Simulation summary

## BaPbHgO2Br2 (No. 8)
evGW@r2SCAN results
calculated band gap: 4.6 eV